reaction MoHCp(CO)3* → MoCp(CO)3* + H* on Mo(110) precovered with 11.4 O per nm², slab cell with a surface area of 1.75 nm² by RPBE//rev-vdW-DF2 (remark: a bond is so stretched that an adsorbate may be little more than its pieces; it may split as it lands; the layer has a lower arrangement that the search missed) => activation energy from the adsorbed reactant 0.70 eV
amorphous InZnO_x (In/Zn = 2/1), In atom (bonded to 6 O; 3.45 Å from the defect) at an O vacancy holding two H (charge 0; as two H on metals; the missing O was bonded to 1 In and 2 Zn; nearest metals Zn at 2.0 Å, In at 2.1 Å, Zn at 2.3 Å, In at 3.4 Å and In at 3.4 Å) by HSE06 on r2SCAN geometries (remark: such values missed their lab check, which had only other elements; a learned potential made the glass) => quadrupole coupling constant C_Q of ¹¹⁵In -207 MHz
cleavage of SiH3N(CH3)2* into SiH2N(CH3)2* + H* on a tetragonal MoSi2(112) slab terminated by Si and pre-covered by 8.1 CO per nm², slab cell with a surface area of 1.24 nm² by r2SCAN+rVV10//rev-vdW-DF2 (remark: the same calculation in rev-vdW-DF2 missed its lab check on clean surfaces' barriers; the layer has a lower arrangement that the search missed; the surface itself rearranges; counts from the reactant's rearranged layer; the top may be too high, as its layer is in a higher form than the reactant's; may include a further rebuilding of the surface; only an estimate, as no saddle converged; it binds differently on the clean surface) => ΔΔE_TS (covered − clean, each vs. gas phase) 1.56 eV
tetragonal perovskite BaO3Ti, Na on the Ti site by r2SCAN with HSE06 band edges (remark: the perfect host is probably unstable at 0 K; a further charge may be stable) => upper limit of the stable charge-state range 1 e, lowest thermodynamically stable charge state -3 e